First-principles data

r²SCAN predicts that dolomite-type SrMg(CO3)2 has a cell volume per atom of 11 Å³/atom.
r²SCAN gives PbTiSiO5 (space group C2/c) a cell volume per atom of 12 Å³/atom.
HSE06 predicts that ordered W0.5Mo0.5Te2 (space group P-6m2) has a theoretical band gap of 1.2 eV.
r2SCAN+rVV10 predicts that ZrNbI5 (zirconium niobium iodide) (space group P-1) has a cell volume per atom of 34 Å³/atom.
GGA-PBE predicts that NbMoC2 (niobium molybdenum carbide) (space group P63/mmc) has a ρ_calc of 8.20 g cm⁻³, an E_hull (compound itself excluded from the hull) of 111 meV atom⁻¹, an E_coh of 7.49 eV per atom and a DOS at E_F of 0.57 per eV per atom.
GGA-PBE gives RaCl2 (radium chloride) (space group Fm-3m) a ρ_calc of 4.56 g cm⁻³ and an E_coh of 3.97 eV per atom. Experimentally, RaCl2 (Pnma) has a density of 4.91 g/cm³.
r²SCAN gives CeMgF6 (space group P42/m) a magnetic moment per atom of 0.0 Bohr magnetons per atom.
r²SCAN predicts that LiMnP (lithium manganese phosphide) (space group Pnma) has a cell volume per atom of 16 Å³/atom.